{"compound": "ordered Mg₀.₇₅Zn₀.₁₂₅Cd₀.₁₂₅O", "space_group": "Cm, No. 8", "method": "MACE-MPA-0 (machine-learned potential)", "Hill-averaged shear modulus GH [GPa]": 40.68, "polycrystalline Young's modulus (Hill) [GPa]": 108.8, "Γ-point frequency of the computational cell's topmost phonon branch [cm⁻¹]": 535.7, "excess enthalpy over a mechanical mixture of Pm Mg₃ZnO₄ and Pm Mg₃CdO₄ [meV per atom]": 3.993}
{"compound": "Al₃P₂As", "space_group": "C222, No. 21", "method": "GFN1-xTB (tight binding)", "Hill-averaged shear modulus GH [GPa]": 35.15, "polycrystalline Young's modulus (Hill) [GPa]": 90.20}
{"compound": "B3 ZnO", "method": "PET-MAD-S 1.6 (machine-learned potential)", "Hill-averaged shear modulus GH [GPa]": 39.55, "polycrystalline Young's modulus (Hill) [GPa]": 108.9, "C11 [GPa]": 170.9, "C12 [GPa]": 135.6, "C44 [GPa]": 67.17, "experiment": "ZnO (P63mc): shear modulus 45.5 GPa (298 K, isotropic average from single-crystal elastic constants); ZnO (wurtzite, P63mc): Young's modulus 124 GPa"}
{"compound": "Ga₂AsN", "space_group": "P-4m2, No. 115", "method": "optB88-vdW", "Hill-averaged shear modulus GH [GPa]": 48.18, "polycrystalline Young's modulus (Hill) [GPa]": 122.2, "excess enthalpy over a mechanical mixture of F-43m GaAs and F-43m GaN [meV per atom]": 318.7, "polycrystalline Poisson's ratio ν (Hill average)": 0.268, "polycrystalline P-wave velocity [km/s]": 5.297, "polycrystalline shear wave velocity [km/s]": 2.982}
{"compound": "ordered BeBr₀.₅Cl₁.₅", "space_group": "Cm, No. 8", "method": "PET-OMAD-S+D3(BJ) (machine-learned potential)", "Hill-averaged shear modulus GH [GPa]": 7.62, "polycrystalline Young's modulus (Hill) [GPa]": 19.04, "Γ-point frequency of the computational cell's topmost phonon branch [cm⁻¹]": 681.9, "excess enthalpy over a mechanical mixture of Ibam BeBr₂ and Ibam BeCl₂ [meV per atom]": 1.844, "polycrystalline Poisson's ratio ν (Hill average)": 0.249}
{"compound": "KTiPBr", "space_group": "R3m, No. 160", "method": "PET-OMat-S (machine-learned potential)", "Hill-averaged shear modulus GH [GPa]": 16.53, "polycrystalline Young's modulus (Hill) [GPa]": 42.84, "C11 [GPa]": 55.44, "C12 [GPa]": 25.29, "C13 [GPa]": 22.20, "C33 [GPa]": 64.71}
{"compound": "ordered AlSb₀.₇₅As₀.₂₅", "space_group": "P-43m, No. 215", "method": "PET-OMat-S (machine-learned potential)", "Hill-averaged shear modulus GH [GPa]": 30.12, "polycrystalline Young's modulus (Hill) [GPa]": 75.66, "Γ-point frequency of the computational cell's topmost phonon branch [cm⁻¹]": 340.5, "excess enthalpy over a mechanical mixture of F-43m AlAs and F-43m AlSb [meV per atom]": 20.61}
{"compound": "ordered Sn₀.₅Ge₀.₅S₀.₅Te₀.₅", "space_group": "R3m, No. 160", "method": "GGA-PBE", "Hill-averaged shear modulus GH [GPa]": 20.59, "polycrystalline Young's modulus (Hill) [GPa]": 50.96, "C11 [GPa]": 80.56, "C12 [GPa]": 22.75}